Simulation summary

r2SCAN+rVV10 predicts that a bilayer of boron phosphide on WSSe (Se-W-S from the bottom) in AbA Ca stacking (sites lettered from the bottom, anions in capitals, strained to a common lattice) (remark: not checked against measurements) has a total energy relative to AbA Bc stacking of 35.24 meV per unit cell, a vertical separation between the closest atomic planes of neighboring layers of 3.621 Å, an electrostatic potential difference (vacuum above minus vacuum below) of -594.3 mV, a rigid-layer breathing mode frequency of 48.6 cm^-1 and an areal density of electrons transferred from the bottom to the top layer of -5.33 ×10¹² cm⁻².
DFT-r2SCAN gives R3m InGaZnO$_4$ with 11.1% of the Zn atoms replaced by V (1.4×10²¹ cm⁻³) (crystal with Ga and Zn in separate layers, periodic array of neutral dopants, at the undoped r2SCAN lattice, no spin-orbit coupling) (remark: not checked against measurements) a vanadium character of the conduction band edge of 0.6 % and an exchange splitting of the conduction band minimum (minority minus majority spin) of 0.015 eV.
LAK on r2SCAN geometries gives an O atom (bonded to 1 Ga and 3 Zn; to 1 Ga and 2 Zn without the defect; 3.00 Å from the defect) at an O vacancy holding two H (charge 0; as two H on metals; the missing O was bonded to 4 Zn; nearest metals Zn at 1.6 Å, Zn at 2.1 Å, Zn at 2.1 Å, Zn at 2.7 Å and Zn at 3.5 Å) in amorphous Ga-Zn oxide (Ga:Zn = 1:5) (remark: such values missed their lab check; a learned potential made the glass; includes a lasting rearrangement of the glass; the sign means little, as η is near 1) a ¹⁷O C_Q of 2.54 MHz.
DFT-HSE06 predicts that B$_{\mathrm{i}}$ migration in cubic calcium fluoride (path: the lowest for long-range travel, charge -1) (remark: a rival form or path lies close; the supercell may bias an open shell's anisotropy; not checked against measurements) has a dE_m/dε for in-plane biaxial strain, (001) plane (ε > 0 in tension, min. over orientations) of -66 meV/%, a strain derivative of the migration barrier for biaxial strain in the (001) plane (tensile positive), maximum over orientations of 35 meV/%, a smallest signed change in migration barrier per unit tensile strain over all orientations, uniaxial stress along [110] of -86 meV/% and a largest (most positive) strain coefficient of the migration energy among orientations, under uniaxial tension along [110] of 52 meV/%.
DFT-r2SCAN predicts that the F$_{\mathrm{O}}$–Al$_{\mathrm{Ti}}$ complex in rutile titanium dioxide in P4$_2$/mnm (charge 0, atom: Ti with 5 O at 1.83 to 1.95 Å and 1 F at 2.18 Å, 2.2 Å from the defect) has a ground-state Bader charge of Ti of 2.32 e and a defect-induced change in the Bader charge on titanium of -0.02 e.
DFT-r2SCAN gives a Zn atom (bonded to 4 O; 3.18 Å from the defect) at interstitial H (charge -1; as H on metal; nearest metals Zn at 1.6 Å, Zn at 1.7 Å, Zn at 3.2 Å, Zn at 3.2 Å and Zn at 3.2 Å) in amorphous In-Zn oxide (In:Zn = 1:2) (remark: not checked against measurements; a learned potential made the glass; usually not the lowest form at this charge; without the cell's charged background, about 0.2 eV higher per unit of positive charge; with the core hole its sign may differ) an initial-state contribution to the Zn 1s binding energy shift from the average over Zn atoms in the defect-free film of -0.06 eV and an initial-state zinc 1s core-electron binding energy minus that of the same atom without the defect of -0.09 eV.
DFT-r2SCAN gives a free-standing 0.48 nm diameter [0001] nanowire of NbSi2 in P6222 (8 atoms per repeat, as Nb3Si5) a proportion of bulk bonds up to 3.14 Å long missing from the unrelaxed as-cut structure of 57 % and an undercoordinated atom fraction (as cut, before relaxation) of 100 %.
r2SCAN+rVV10 gives a single Co adatom on the Co/Cu(111) surface alloy with 25% Co in the top layer (remark: this method missed its lab check on metal adatoms; the added element's arrangement is assumed) an E$_{ads}$ (vs. isolated atom, negative = bound) of -3.400 eV.
rev-vdW-DF2 gives the band of the rock of SiH2 bonded to two Ge (one mode per cell) at the reacting site before the step SiH2* → SiH* + H* (bridging neighbouring atoms of two dimers in one row (Ge and Ge)) on otherwise clean Si(001)-2×1, with its top layer of Ge (2.4 nm² cell) a harmonic frequency of 372 cm^-1.
r2SCAN+rVV10 predicts that CaO in the rock-salt structure with Zn occupying 2 of the 16 Ca sites in the cell (one quasi-random cell, stress-free, space group Fmm2) (remark: not checked against measurements) has an O contribution to the valence band maximum of 0.98, a Ca-projected weight of the conduction band edge of 0.38, a Zn-projected weight of the conduction band edge of 0.33 and an O-projected weight of the conduction band edge of 0.29.
rev-vdW-DF2 gives an ordered monolayer of the phosphonic acid C11H25O3P (R-PO(OH)2 → RPO3H* + H*, R = undecyl, H* on a surface anion) on bare wurtzite ZnO(10-10) (2.98 molecules per nm², 1 per cell) (remark: this kind of calculation missed its lab check; such tilts were far too large) a chain tilt angle from the surface normal of 58 degrees.
DFT-PBEsol predicts that the band of the symmetric Ru-O stretch of OH bonded to three Ru (one mode per cell) at the reacting site after the step H2O → OH* + H* (H2O dissociates at a bond to H) on bare Ru(0001) (1.0 nm² cell) (remark: not checked against measurements; the product may have lower forms) has an infrared intensity per cell for polarization perpendicular to the surface of 1.5 km/mol.
DD-r2SCAN gives the H$_{\mathrm{i}}$–Ca$_{\mathrm{Hf}}$ complex in baddeleyite-type hafnium oxide (net spin 1 μB at charge -2 and 0 μB at charge -3, in a metastable form at charge -2) (remark: one charge is never the lowest (negative U); the pair isn't bound at some charges) an ε(-2/-3) − E$_v$ of 3.51 eV and an E$_c$ − ε(-2/-3) of 3.07 eV.
DFT-r2SCAN gives MgZnO$_2$ (Pmc21) with 6.25% of the Mg sites occupied by In (1.3×10²¹ cm⁻³) (ordered alloy, periodic array of neutral dopants, at the undoped r2SCAN lattice, no spin-orbit coupling) (remark: not checked against measurements) a shift of the valence band maximum on doping, referenced to the host atomic cores of -0.037 eV, a retained spectral weight at the valence band maximum (VBM) of 97 %, a projection of the VBM state onto In of 0.2 %, a CBM shift upon doping, with host-core alignment of -0.296 eV, a Bloch spectral weight of the CB edge of 94 % and an indium character of the conduction band edge of 12 %.
DFT-HSE06 predicts that the F$_{\mathrm{O}}$–F$_{\mathrm{O}}$ complex in theta-alumina (in its lowest form at each charge) (remark: the pair may not be bound; not checked against measurements) has a minimum eigenvalue of the elastic dipole tensor P(q = +2), electron chemical potential at the VBM (positive for a defect that expands the host) of 1.1 eV, an intermediate principal component of the defect elastic dipole in charge state +2, Fermi energy at the valence-band maximum, positive for a defect that expands the host of 6.3 eV and a P$_{max}$(q = +2, E$_F$ = E$_{VBM}$), largest eigenvalue of the elastic dipole tensor (positive = expansion) of 8.1 eV.
r2SCAN ΔSCF gives an added O atom (bonded to 3 W at 2.06 to 2.17 Å and 1 Al at 2.17 Å; 1.4 Å outside the electrode's outer plane) at interstitial O (1.4 Å outside the electrode's outer plane) in a stack of W(110)–amorphous Al$_2$O$_3$–W(110) junction with O added at an areal density of 6.2 nm⁻² (remark: atoms' shifts narrowly missed their lab check; one small model of the interface; the stack has a lower, rebuilt form; the oxide's binding energies are probably too high) an O 1s CEBE (zero at E$_F$, scale calibrated to one measured line) of 530.72 eV.
r2SCAN+rVV10 gives a free-standing (100) film of 6 cation layers cut from polar orthorhombic (Pca21) Hf0.5Zr0.5O2 (polar axis c, Hf and Zr in alternate planes, 1×2 cell, bare, doped with 2 Sc for Hf and 1 O vacancy per 51 Å² cell, dopants in the outermost cation layer at the face with the lower vacuum level before doping) (remark: not checked against measurements) a mean doping-induced bond-vector change in cation layer 1 from the face with the higher pre-doping vacuum level of 0.00 Å, a mean doping-induced bond-vector change in cation layer 2 from the face with the higher pre-doping vacuum level of 0.01 Å, a mean doping-induced bond-vector change in cation layer 3 from the face with the higher pre-doping vacuum level of 0.01 Å, a mean doping-induced bond-vector change in cation layer 4 from the face with the higher pre-doping vacuum level of 0.03 Å, a mean doping-induced bond-vector change in cation layer 5 from the face with the higher pre-doping vacuum level of 0.11 Å and a mean doping-induced bond-vector change in cation layer 6 from the face with the higher pre-doping vacuum level of 0.51 Å.
TASK predicts that O-deficient site (V_O) with added S close to the a-HfO$_2$/a-InGaZnO$_4$ interface (5.7 Å into the amorphous HfO2 from interface 1) (remark: one site in one model; one charge is only metastable; the passivant doesn't stay bonded at the defect; includes a wider rearrangement of the stack; its depth differs with its charge; the same calculation in HSE06 missed its lab check) has a defect level (+4/+3) above E$_V$ of a-InGaZnO$_4$ of 3.36 eV.
PW6B95-D3(BJ) on a saddle from the learned potential OrbMol-v2 predicts that the gas-phase oxidative addition Ru(cod)(CO)2 + HCl → RuH(cod)Cl(CO)2 (cod: 1,5-cyclooctadiene) (remark: not checked against measurements; DFT didn't confirm this saddle) has a ΔE$_{el}$(separated reactants → TS) for step 2 of 2 on the singlet potential energy surface of -20.1 kJ/mol.
transition-state theory on r2SCAN+rVV10 with PBEsol's prefactor predicts that a lone Ga ad-atom on Ti(0001) (remark: this method missed its lab check on barriers; only a scale, as the barrier is under 3 kT) has a hopping rate per path in the easiest direction at 25 °C of 2.9e+11 s⁻¹, a hopping rate per path in the easiest direction at 100 °C of 4.6e+11 s⁻¹, a hopping rate per path in the easiest direction at 250 °C of 7.9e+11 s⁻¹ and a hopping rate per path in the easiest direction at 400 °C of 1.1e+12 s⁻¹.
PBE0-D3(BJ)/SMD//B3LYP-D4 with 12 explicit outer waters predicts that the aqueous equilibrium [RhCl2(H2O)4]⁺ + Cl⁻ ⇌ [RhCl3(H2O)3] + H2O (remark: the same calculation in ωB97M-V/SMD missed its lab check; the method's mean absolute error on like measurements is 3.3 log units) has a log10 of the stability constant at 25 °C of 2.6.
r2SCAN ΔSCF gives an O atom (neighbours Ga at 1.85 Å (which has 5 O), Ga at 1.90 Å (3 O), Zn at 1.97 Å (5 O); 3.24 Å from the defect) at an O vacancy (charge 0; the missing O was bonded to 3 Ga; nearest metals Ga at 1.5 Å, Ga at 1.7 Å, Ga at 2.9 Å, Ga at 3.0 Å and Zn at 3.5 Å) in amorphous gallium-zinc oxide (5:1 Ga:Zn) (remark: not checked against measurements; a learned potential made the glass) an O 1s BE shift vs. mean O BE of the defect-free film of -0.64 eV.
PBEsol on r2SCAN geometries predicts that vacancy-assisted platinum migration in TiSi$_2$ (titanium disilicide) in Cmcm (on Si's site, paired with a vacancy of Si, axes a < c < b) (remark: not checked against measurements; activation energies built on it missed their lab check) has a migration barrier within the (010) plane of 1.33 eV, an upper limit on the migration energy for diffusion in all three dimensions of 2.57 eV and a highest transition-state energy among the impurity hops, referenced to the ground-state impurity–vacancy complex of 1.33 eV.
LAK on r2SCAN geometries gives Si$_3$Ge:Zn (P-4m2, [Zn] = 7.5×10²⁰ cm⁻³, 6.25% of Ge sites) (ordered alloy, periodic array of neutral dopants, at the undoped r2SCAN lattice, no spin-orbit coupling) (remark: not checked against measurements) a number of free holes per dopant atom of 2.
PBE0-D3(BJ)//ωB97X-D3(BJ) predicts that the gas-phase conversion of SiHCl$_2$F to SiCl$_2$F$_2$ via protonolysis by HF with release of H$_2$ has a Δ$_r$H(298 K) of -123.0 kJ/mol.
PBEsol on HSE06 geometries gives the F$_{\mathrm{i}}$–W$_{\mathrm{In}}$ complex in InGaZnO$_4$ (IGZO) in P2/m (Ga and Zn ordered in rows, charge +1, spin 1/2, on the In site with 6 O at a mean 2.19 Å, about Cs symmetry, nucleus: W with 6 O at 1.74 to 2.08 Å, part of the defect and with the most spin) (remark: transition-metal guests' couplings missed their lab check; sensitive to the k-mesh; the orbital term is left out, and may be large; the isotropic part lacks core polarization) an axial hyperfine parameter b for ¹⁸³W (with A∥ = a + 2b) of -29.5 MHz.
DFT-HSE06 gives P$_{\mathrm{Pb}}$ in macedonite (lead titanate) (remark: the host's gap is unsure; this method missed its lab check) an E$_c$ − ε(+1/0) of 0.35 eV.
DD-RSH-CAM predicts that Sr$_{\mathrm{In}}$ in bixbyite indium oxide (on the 8a site with 6 O neighbours at a mean 2.18 Å) has a shortest Sr–O bond length, q = +1 of 2.39 Å and a Sr displacement from the ideal lattice site, charge state +1 of 0.02 Å.
DD-r2SCAN gives the V$_{\mathrm{Ga}}$–N$_{\mathrm{O}}$ complex in beta-gallium oxide (on the Ga site with 4 O neighbours at a mean 1.84 Å and the O site with 3 Ga neighbours at a mean 1.87 Å, net spin 0 μB at charge -2 and 1 μB at charge -3) (remark: one charge is never the lowest (negative U); the pair isn't bound at some charges) a mass-weighted atomic displacement between the relaxed -2 and -3 charge states of 5.20 amu^½ Å and a max. atomic displacement, -2/-3 of 0.64 Å.
harmonic transition-state theory on optB88-vdW//rev-vdW-DF2 gives surface Al(C$_2$H$_5$)$_3$ splitting into Al(C$_2$H$_5$)$_2$ and C$_2$H$_5$, all adsorbed, on Al/Sc-terminated Al$_3$Sc(111) precovered with 2.5 C5H5 (Cp) per nm² (2.03 nm² cell) (remark: the same calculation in rev-vdW-DF2 missed its lab check on clean surfaces' barriers; the surface itself rearranges; may be too fast, as any rise to the separated fragments isn't counted) a log10(k$_f$/s⁻¹) at 200 °C of 8.7, a log10(k$_f$/s⁻¹) at 300 °C of 9.4 and a log10(k$_f$/s⁻¹) at 400 °C of 9.8.
rev-vdW-DF2 predicts that CH$_3$CH(CH$_3$)NC(CH$_3$)N adsorbed on Al/Cu-terminated θ-CuAl$_2$ (101) slab (remark: this method missed its lab check) has a formation energy referenced to gas-phase CH$_4$, NH$_3$ and H$_2$ of 3.16 eV.
RPBE on rescaled rev-vdW-DF2 geometries gives Mg substituting for one Zr atom at a depth of 4.3 Å in Si-terminated ZrSi$_2$(021) (axes c < a < b) (remark: the same calculation in rev-vdW-DF2 missed its lab check on pure metals) a Mg_Zr defect formation energy with chemical potentials from solid Mg and solid Zr of 3.09 eV and an E$_{segr}$ from a like site at 4.6 Å depth to this site (negative if exothermic) of 0.10 eV.